detailed balance with unit sticking on r2SCAN+rVV10//rev-vdW-DF2 run on Al/Ru-terminated RuAl(110) with adsorbed AlH(CH3)F (remark: the same calculation in rev-vdW-DF2 missed its lab check on binding energies; some starts fell apart, so it may be short-lived; the slab's lower magnetic state isn't used) finished: log10 k_des (s⁻¹) at 200 °C = -15.2, log10 k_des (s⁻¹) at 300 °C = -9.6, log10 k_des (s⁻¹) at 400 °C = -5.7
detailed balance with unit sticking on RPBE//rev-vdW-DF2 run on CO2 adsorbed on the Al-terminated NiAl(100) surface (remark: the same calculation in rev-vdW-DF2 missed its lab check on binding energies) finished: log10 k_des (s⁻¹) at 200 °C = 2.8, log10 k_des (s⁻¹) at 300 °C = 5.2, log10 k_des (s⁻¹) at 400 °C = 6.9
detailed balance with unit sticking on optB88-vdW//rev-vdW-DF2 run on Al(C2H5)2Cl adsorbed on Al/Cu-terminated η2-CuAl(001) (axes b < c < a) (remark: the same calculation in rev-vdW-DF2 missed its lab check on binding energies) finished: log10 k_des (s⁻¹) at 200 °C = -1.2, log10 k_des (s⁻¹) at 300 °C = 2.1, log10 k_des (s⁻¹) at 400 °C = 4.4
detailed balance with unit sticking on optB88-vdW//rev-vdW-DF2 run on Al(Me-amd)(C2H5)2 adsorbed on Al-terminated θ-CuAl2(001), Me-amd: N,N'-dimethylacetamidinate (remark: the same calculation in rev-vdW-DF2 missed its lab check on binding energies) finished: log10 k_des (s⁻¹) at 200 °C = 1.4
detailed balance with unit sticking on rev-vdW-DF2 run on adsorbed NO on the Al-terminated ZrAl3(110) slab in the D0₂₃ structure (remark: this method missed its lab check on binding energies; some starts fell apart, so it may be short-lived) finished: log10 k_des (s⁻¹) at 200 °C = -16.6, log10 k_des (s⁻¹) at 300 °C = -10.7, log10 k_des (s⁻¹) at 400 °C = -6.6
detailed balance with unit sticking on r2SCAN+rVV10//rev-vdW-DF2 run on RuCp2 adsorbed on Ru(10-11) (remark: the same calculation in rev-vdW-DF2 missed its lab check on binding energies) finished: log10 k_des (s⁻¹) at 200 °C = -0.9
detailed balance with unit sticking on RPBE//rev-vdW-DF2 run on cyclo[C(CHCH3)CHCHCHCH]* on Rh(100) (remark: the same calculation in rev-vdW-DF2 missed its lab check on binding energies) finished: log10 k_des (s⁻¹) at 200 °C = -3.1, log10 k_des (s⁻¹) at 300 °C = 0.7, log10 k_des (s⁻¹) at 400 °C = 3.4
detailed balance with unit sticking on RPBE//rev-vdW-DF2 run on Si/Ti-terminated Ti5Si3(0001) with adsorbed Ti(CH3)Cl3 (remark: the same calculation in rev-vdW-DF2 missed its lab check on binding energies; the program warned about an electronic state; some starts fell apart, so it may be short-lived) finished: log10 k_des (s⁻¹) at 200 °C = 4.5, log10 k_des (s⁻¹) at 300 °C = 6.9, log10 k_des (s⁻¹) at 400 °C = 8.5
detailed balance with unit sticking on r2SCAN+rVV10//rev-vdW-DF2 run on HfF3 adsorbed on Hf/N-terminated HfN(100) (remark: the same calculation in rev-vdW-DF2 missed its lab check on binding energies) finished: log10 k_des (s⁻¹) at 200 °C = -25.9, log10 k_des (s⁻¹) at 300 °C = -18.3, log10 k_des (s⁻¹) at 400 °C = -13.0
detailed balance with unit sticking on optB88-vdW//rev-vdW-DF2 run on Ni(Me-amd)2 adsorbed on Al-terminated Ni2Al3(10-11), Me-amd: N,N'-dimethylacetamidinate (remark: the same calculation in rev-vdW-DF2 missed its lab check on binding energies; some starts fell apart, so it may be short-lived) finished: log10 k_des (s⁻¹) at 200 °C = -36.7, log10 k_des (s⁻¹) at 300 °C = -26.6, log10 k_des (s⁻¹) at 400 °C = -19.4